Within DFT-PBEsol, tetragonal CdKCl2Br [P4/mmm] is found to have an incompressibility of 33 GPa.